RPBE//rev-vdW-DF2 run on CH2C(C)C(C)CO/Ru(0001) adsorption system (remark: the same calculation in rev-vdW-DF2 missed its lab check) finished: formation energy (against CH4(g), H2O(g) and H2(g)) = 9.19 eV
r2SCAN+rVV10//rev-vdW-DF2 run on CH2CCCH2CHC/Ir(211) adsorption system (remark: the same calculation in rev-vdW-DF2 missed its lab check) finished: formation energy (against CH4(g) and H2(g)) = 5.25 eV
r2SCAN+rVV10//rev-vdW-DF2 run on AlH(Me-amd)* on Rh(111), Me-amd: N,N'-dimethylacetamidinate (remark: the same calculation in rev-vdW-DF2 missed its lab check; the slab's lower magnetic state isn't used) finished: formation energy (against Al(s), CH4(g), NH3(g) and H2(g)) = 1.09 eV
HSE06 (relaxed in HSE06) run on O_i in a-In-Zn-O (In:Zn = 5:1), at a site where it rests at charge 0 as a peroxide ion, with O bonded to In at 2.19 Å, In at 2.20 Å, In at 2.64 Å, and O bonded to In at 2.13 Å, In at 2.29 Å, Fermi level at the conduction band minimum, against ½O2 (remark: a learned potential made the glass; not checked against measurements, and a related check on crystals missed; one site in one model) finished: formation energy (charge -1) = 0.79 eV, formation energy (charge -2) = 0.19 eV
HSE06 run on an interstitial O2 molecule in amorphous In-Ga-Zn oxide (In:Ga:Zn = 5:1:3), at a site beside a void where it rests at charge 0 as a triplet O2 molecule, with O bonded to Zn at 2.47 Å, In at 2.64 Å, and O bonded to Zn at 2.40 Å, Fermi level at the conduction band minimum, against O2 gas (remark: a learned potential made the glass; not checked against measurements, and a related check on crystals missed; without dispersion; one site in one model) finished: formation energy (charge 0) = 1.86 eV, formation energy (charge -2) = 0.49 eV
optB88-vdW//rev-vdW-DF2 run on Hf(CH3NCH2)(N(CH3)2)3 on the Hf/N-terminated HfN(100) surface (remark: the same calculation in rev-vdW-DF2 missed its lab check; the program warned about an electronic state) finished: formation energy (against Hf(s), CH4(g), NH3(g) and H2(g)) = 1.58 eV
r2SCAN run on F_O defect in a-Ga-Zn-O (Ga/Zn = 1/5), O site with Zn nearest neighbors at 1.82, 2.05, 2.12 and 2.18 Å before doping, EC − EF = 0, energies referred to ½F2 and ½O2 (remark: a learned potential made the glass; not checked against measurements; one site in one model; in a larger cell the conduction band may take its electrons) finished: formation energy (charge -1) = -0.14 eV
HSE06 run on interstitial H near the interface of Si3N4 on the polar faces of Al0.25Ga0.75N, 5.8 Å into the Al0.25Ga0.75N from interface 2, the N face, (000-1), of Al0.25Ga0.75N against Si3N4, bonded to 1 N at charge +1, bonded to 3 Al at charge -1, Fermi level at the VBM of Al0.25Ga0.75N, against H2 molecules (remark: one site in one model; the H stays a proton, with its electrons on the stack's own atoms; not checked against measurements) finished: formation energy (charge 0) = 2.90 eV
HSE06 run on substitutional N at the O site in a-InGaZnO with In:Ga:Zn = 10:1:1, site average, EF at the conduction-band edge, referenced to ½N2 and ½O2 (remark: a learned potential made the glass; not checked against measurements, and a related check on crystals missed) finished: formation energy (charge +1) = 5.05 eV, formation energy (charge -1) = 4.30 eV
rev-vdW-DF2 run on CH3C(CH2)N* on NiSi(010) (Ni/Si termination, cell with b < a < c) (remark: this method missed its lab check) finished: formation energy (against CH4(g), NH3(g) and H2(g)) = 1.86 eV
HISS run on N_O in low-density a-InGaZnO4 (5.24 g/cm³), O site originally coordinated by two Zn (1.99, 2.00 Å) and two In (2.05, 2.16 Å), Fermi level at the CBM, relative to ½N2 and ½O2 (remark: a learned potential made the glass; not checked against measurements, and a related check on crystals missed; one site in one model) finished: formation energy (charge +1) = 6.24 eV, formation energy (charge -1) = 3.60 eV
RPBE//rev-vdW-DF2 run on Cp adsorbed on Si-terminated TaSi2(10-12) (remark: the same calculation in rev-vdW-DF2 missed its lab check) finished: formation energy (against CH4(g) and H2(g)) = 6.64 eV
r2SCAN run on N_O defect in a-In-Zn-O (In/Zn = 2/1), threefold O site in the pristine host with Zn at 1.90 Å and In at 2.05 and 2.08 Å, EF = EC, ½N2 and ½O2 as references (remark: a learned potential made the glass; not checked against measurements, and a related check on crystals missed; a single hole may be bound too weakly; one site in one model) finished: formation energy (charge 0) = 4.32 eV
optB88-vdW//rev-vdW-DF2 run on CH3CH2CH2/Mo(321) adsorption system (remark: the same calculation in rev-vdW-DF2 missed its lab check) finished: formation energy (against CH4(g) and H2(g)) = 0.72 eV
HISS run on interstitial molecular O2 in amorphous In-Ga-Zn-O with In:Ga:Zn of 2:3:1, relative to O2 gas with EF at the conduction band minimum, for a void-adjacent site whose q = 0 configuration is triplet O2 with neither O metal-bound (remark: a learned potential made the glass; not checked against measurements, and a related check on crystals missed; without dispersion; one site in one model; includes a lasting rearrangement of the glass) finished: formation energy (charge -1) = 0.06 eV
RPBE run on V_Cu at the fcc Cu(210) surface, unreconstructed surface (remark: not checked against measurements; this ideal face wouldn't be stable in equilibrium) finished: formation energy (against the bulk) = 0.03 eV